Calculated properties

Task: estimate the HSE06-D3(BJ)//r2SCAN+rVV10 result for the reaction OH* + EtSH → SEt* + H2O (EtSH = ethanethiol) on a-SiO2 (4.1 OH/nm²) (1.45 nm² supercell) (remark: r2SCAN+rVV10 missed its lab check on barriers; one patch of a glass that a learned potential made; the slab has a lower form).
Answer: activation energy from the adsorbed state 1.76 eV and TS energy relative to separated reactants 0.86 eV

Task: estimate the r2SCAN+rVV10 result for the etch step (*Si)2(*SiF)Si• + CHF3(g) → (*Si)2(*SiF)SiF + CHF2(g) (the dangling bond taking F from CHF3) on Si(100)-(2×1), with one F on each dimer atom (1.18 nm² cell) (remark: this method missed its lab check on barriers; its electronic state is in doubt; semilocal DFT tends to lower or remove radicals' barriers).
Answer: activation barrier relative to the adsorbed state 0.96 eV, TS energy relative to separated reactants 0.63 eV, barrier for the reverse step, starting from the adsorbed products 1.25 eV and effective activation energy E_a,eff (largest uphill climb from any state to a later one, desorption included) 0.96 eV